Compound & System & Theory & Remark & Result \\
\hline
CaMgSi₂O₆ in non-crystalline form & reaction Si-O + HF → Si-F + H-O of one molecule with one Si-O bond, at one typical 1.65 Å bond of the attacked SiO4 unit, leaving O shared by 2 Si with a bond angle of 121°, transition-state values & r2SCAN+rVV10 & a learned potential made the glass; other bonds change too & Bader charge on the attacked Si atom 3.23 e; Bader charge on the leaving O atom -1.54 e; Bader charge on the F atom of the molecule -0.85 e; partial charge (Bader) on the transferred H 0.68 e \\
compacted SiO₂ glass & reaction Si-O + HCl → Si-Cl + H-O of one molecule with one Si-O bond, pristine network before the molecule arrives, at one representative 1.63 Å bond from the attacked Si in its SiO4 unit to the leaving O, which bridges 2 Si at 124° & r2SCAN+rVV10 & the glass is a bond-switching model & Bader charge on the attacked Si atom 3.24 e; Bader charge on the leaving O atom -1.63 e \\
amorphous TiSi2O6 & reaction Si-O + NH3 → Si-NH2 + H-O of one molecule with one Si-O bond, at one 1.64 Å bond picked for a low transition state, with the attacked Si bonded to 4 O, and the leaving O to 1 Si and 1 Ti at an angle of 140° to the bond, in the product & r2SCAN+rVV10 & a learned potential made the glass & Bader charge on the attacked Si atom 3.22 e; Bader charge on the leaving O atom -1.14 e; Bader charge on the N atom of the molecule -1.61 e; partial charge (Bader) on the transferred H 0.65 e \\
amorphous Si₄₄O₆₆ (SiOₓ, x = 1.5) & reaction Si-O + HCl → Si-Cl + H-O of one molecule with one Si-O bond, one 1.63-Å bond, selected as giving a low product energy, whose attacked Si carries 4 O and whose leaving O carries 2 Si set at 153° to the bond, before the molecule is present & r2SCAN+rVV10 & the glass is a bond-switching model & Bader charge on the attacked Si atom 3.27 e; Bader charge on the leaving O atom -1.64 e \\
amorphous SiO2 with one OH group to six Si (modelled as Si36O75H6) & reaction Si-OH + CH3OH → Si-OCH3 + H2O of one molecule with one Si-OH bond, at one 1.61 Å bond picked as typical, with the attacked Si bonded to 4 O, and the leaving O to 1 H and 1 Si at an angle of 127° to the bond, at the transition state & r2SCAN+rVV10 & the glass is a bond-switching model; the highest of 2 saddles; a higher saddle may lie on the way & Bader charge on the attacked Si atom 3.26 e; Bader charge on the leaving O atom -1.39 e; Bader charge on the O atom of the molecule -1.33 e; partial charge (Bader) on the transferred H 0.66 e \\
borosilicate glass (Si₃₀B₈O₇₂ model, Si:B = 15:4) & reaction Si-O + H2 → Si-H + H-O of one molecule with one Si-O bond, at one 1.62 Å bond picked for a low transition state, with the attacked Si bonded to 4 O, and the leaving O to 1 B and 1 Si at an angle of 136° to the bond, with the molecule beside it, before it reacts & r2SCAN+rVV10 & the glass is a bond-switching model & Bader charge on the attacked Si atom 3.26 e; Bader charge on the leaving O atom -1.63 e; Bader charge on the attacking H atom of the molecule 0.01 e; partial charge (Bader) on the transferred H -0.01 e \\
silicon-rich amorphous SiN:H containing 13 at.% hydrogen (modeled as Si₅₂N₅₆H₁₆) & reaction Si-Si + NH3 → Si-NH2 + H-Si of one molecule with one Si-Si bond, final (product) state at a representative Si–Si bond (2.34 Å), attacked Si environment 3 N + 1 Si, leaving Si environment 2 N + 2 Si at 98°, 118° and 121° to the bond & r2SCAN+rVV10 & the glass is a bond-switching model; other bonds change too & Bader charge on the attacked Si atom 3.10 e; Bader charge on the leaving Si atom 2.44 e; Bader charge on the N atom of the molecule -1.72 e; partial charge (Bader) on the transferred H -0.69 e \\
Y₂Si₂O₇ in non-crystalline form & reaction Si-O + NH3 → Si-NH2 + H-O of one molecule with one Si-O bond, at one 1.61 Å bond picked for a low transition state, with the attacked Si bonded to 4 O, and the leaving O to 1 Si and 2 Y at angles of 120° and 130° to the bond, before the molecule comes & r2SCAN+rVV10 & a learned potential made the glass & Bader charge on the attacked Si atom 3.23 e; Bader charge on the leaving O atom -1.56 e \\
H₁₂Si₁₀₈ model of a-Si:H with 10% H & reaction Si-Si + H2S → Si-SH + H-Si of one molecule with one Si-Si bond, at one 2.35 Å bond picked for a low transition state, with the attacked Si bonded to 4 Si, and the leaving Si to 4 Si at angles of 99°, 104° and 119° to the bond, in the product & r2SCAN+rVV10 & a learned potential made the glass; other bonds change too & Bader charge on the attacked Si atom 0.72 e; Bader charge on the leaving Si atom 0.23 e; Bader charge on the S atom of the molecule -0.66 e; partial charge (Bader) on the transferred H -0.73 e \\
amorphous Si₄₀O₇₀ (SiOₓ, x = 1.75) & reaction Si-O + HCl → Si-Cl + H-O of one molecule with one Si-O bond, reacted configuration for one typical 1.62 Å bond, starting first shell of attacked Si: 4 O, of departing O: 2 Si, starting angle at O 127° & r2SCAN+rVV10 & the glass is a bond-switching model & Bader charge on the attacked Si atom 3.19 e; Bader charge on the leaving O atom -1.50 e; Bader charge on the Cl atom of the molecule -0.75 e; partial charge (Bader) on the transferred H 0.69 e \\
OSG (SiCOH) with one methyl group per three Si atoms (modeled as Si₃₀C₁₀O₅₅H₃₀) & reaction Si-O + CH3OH → Si-OCH3 + H-O of one molecule with one Si-O bond, activated complex for one scissile bond (1.62 Å, chosen for a low TS), attacked Si center bound to 4 O, leaving-group O to 2 Si at 122° to the scissile bond & r2SCAN+rVV10 & the glass is a bond-switching model; a higher saddle may lie on the way & Bader charge on the attacked Si atom 3.26 e; Bader charge on the leaving O atom -1.55 e; Bader charge on the O atom of the molecule -1.36 e; partial charge (Bader) on the transferred H 0.66 e \\
amorphous La2Si2O7 & reaction Si-O + H2 → Si-H + H-O of one molecule with one Si-O bond, at one 1.61 Å bond picked as typical, with the attacked Si bonded to 4 O, and the leaving O to 1 Si and 2 La at angles of 95° and 139° to the bond, before the molecule comes & r2SCAN+rVV10 & a learned potential made the glass & Bader charge on the attacked Si atom 3.21 e; Bader charge on the leaving O atom -1.54 e \\
amorphous SiBCN with 8% H (modelled as Si28B24N54C8H10) & reaction Si-N + HBr → Si-Br + H-N of one molecule with one Si-N bond, at one 1.78 Å bond picked for a low transition state, with the attacked Si bonded to 3 N and 1 C, and the leaving N to 3 Si at angles of 107° and 119° to the bond, before the molecule comes & r2SCAN+rVV10 & the glass is a bond-switching model & Bader charge on the attacked Si atom 2.99 e; Bader charge on the leaving N atom -2.30 e \\
Si₃₂C₁₆O₄₈H₃₂ model of organosilicate glass (SiCOH) in which one bridge in four is CH₂ & reaction Si-C + HBr → Si-Br + H-C of one molecule with one Si-C bond, at one 1.87 Å bond picked for a low product, with the attacked Si bonded to 2 O and 2 C, and the leaving C to 2 H and 2 Si at angles of 103°, 114° and 116° to the bond, before the molecule comes & r2SCAN+rVV10 & the glass is a bond-switching model & Bader charge on the attacked Si atom 3.05 e; Bader charge on the leaving C atom -1.46 e \\
FSG dielectric (SiOF) with [F] = 7 at.% (Si₃₆F₈O₆₈) & reaction Si-O + H2S → Si-SH + H-O of one molecule with one Si-O bond, product state for one 1.63 Å Si–O bond chosen for a low-energy transition state, attacked Si bonded to 4 O, leaving O bonded to 2 Si with a bond angle of 132° & r2SCAN+rVV10 & the glass is a bond-switching model & Bader charge on the attacked Si atom 3.13 e; Bader charge on the leaving O atom -1.48 e; Bader charge on the S atom of the molecule -0.62 e; partial charge (Bader) on the transferred H 0.68 e \\
organosilicate glass (SiCOH) with one methyl group to each Si (modelled as Si22C22O33H66) & reaction Si-CH3 + H2S → Si-SH + CH4 of one molecule with one Si-CH3 bond, at one 1.85 Å bond picked for a low transition state, with the attacked Si bonded to 2 O and 2 C, and the leaving C to 3 H and 1 Si at angles of 111°, 111° and 113° to the bond, with the molecule beside it, before it reacts & r2SCAN+rVV10 & the glass is a bond-switching model & Bader charge on the attacked Si atom 3.04 e; Bader charge on the leaving C atom -0.76 e; Bader charge on the S atom of the molecule 0.06 e; partial charge (Bader) on the transferred H -0.02 e \\
hydrogenated amorphous SiC with 42 atomic percent hydrogen (simulated as Si₄₀C₄₄H₆₀) & reaction Si-CH3 + H2S → Si-SH + CH4 of one molecule with one Si-CH3 bond, at a typical 1.88 Å Si–C bond (attacked Si with CN = 4 to C, leaving C bound to 3 H + 1 Si, angles 106°, 108° and 120° to the bond), at the saddle point & r2SCAN+rVV10 & the glass is a bond-switching model & Bader charge on the attacked Si atom 2.68 e; Bader charge on the leaving C atom -0.22 e; Bader charge on the S atom of the molecule -0.54 e; partial charge (Bader) on the transferred H 0.00 e \\